Computed values

1. InScO3 in R-3: PBEsol (remark: doubtful: two programs disagree under PBEsol) birefringence n∥ − n⊥ relative to the optic axis -0.064
2. Ti4S3O3 in C2: MS-PBEl total magnetic moment per atom 0.08 μB per atom